{"formula": "GeSSe", "sg": "#164", "xc": "r²SCAN+rVV10", "formation energy from the elements [eV/atom]": -0.24}